TmRe2 in P63/mmc / DFT (r2SCAN) / spectral extent of optical hyperbolicity: 0.00 eV
ErPdIn in P-62m / DFT (r2SCAN) / spectral extent of optical hyperbolicity: 0.00 eV
Ni8Si in I4/mmm / DFT (r2SCAN) / spectral extent of optical hyperbolicity: 0.00 eV
YbCuSb2 in P4/nmm / DFT (r2SCAN) / spectral extent of optical hyperbolicity: 0.00 eV